First-principles data

Stillinger-Weber (force field) gives Zn4HgS3Se2 in Imm2, no. 44 (+2.4% biaxial strain in the (100) plane) a volume of 22.6 Å³/atom.
GGA-PBEsol predicts that GaIr7 in Fm-3m, no. 225 has a density of states within about 0.2 eV of the Fermi level of 0.812 states/eV per atom, a shear modulus (Hill average) of 189.1 GPa, a Young's modulus (Hill average) of 481.2 GPa, an elastic constant C11 of 540.3 GPa, an elastic constant C12 of 258.8 GPa and an elastic constant C44 of 230.4 GPa.
r²SCAN predicts that SnSr2Ba2S5 in P1, no. 1 (P1 order with 44% unlike pairs) (remark: doubtful: it includes the strain energy of another functional's geometry) has an energy relative to the Cm order of -16.59 meV/atom.
r²SCAN gives CoPdB2 in P21/c (-2% uniaxial strain along [010]) a theoretical band gap of 0.00 eV.
r2SCAN+D3(BJ) predicts that Ge3S2Te4 in P3m1, no. 156 has a formation energy of 0.02 eV/atom.
GGA-PBEsol gives Cu2HgSiSeTe3 in Cm a volume of 26.0 Å³/atom.
PET-MAD-S 1.6 (machine-learned potential) gives Sn3As2Se6 in P-3, no. 147 a lowest optical phonon at the zone centre (negative if imaginary) of 43.16 cm⁻¹.
GGA-PBEsol gives rock salt CdO (-0.8% biaxial strain in the (001) plane) a density of states within about 0.2 eV of the Fermi level of 0.194 states/eV per atom, a mean Fermi velocity of 2.338 10⁵ m/s, an energy relative to the unstrained cell of 1.176 meV/atom and a mean in-plane stress, positive in tension of -1.766 GPa.
HSE predicts that B-type Sc2O3 (at 3 GPa) has a theoretical band gap of 5.29 eV. Experimentally, Sc2O3 (cubic, Ia-3) at ambient pressure has a band gap of 6.0 eV.
r²SCAN gives Al3GaInP5 in R3m, no. 160 (+1.2% biaxial strain in the (0001) plane) a volume of 21.8 Å³/atom.
GGA-PBEsol gives MgGa2Te4 in I422 (at 6 GPa) a reflectance at 589 nm of 49.34 %, a refractive index at 589 nm of 4.840, an extinction coefficient at 589 nm of 2.029, a refractive index at 193 nm of 1.185 and an extinction coefficient at 193 nm of 2.443.
r²SCAN gives La2Pt8NiPd in P6/mmm a lattice constant a of 5.393 Å, a lattice constant c of 17.30 Å, a density of 15.27 g/cm³, a mean distance to the nearest neighbour of 2.713 Å, a shortest distance from Pd to its first shell of neighbours of 2.711 Å and a longest distance from Pd to its first shell of neighbours of 2.711 Å.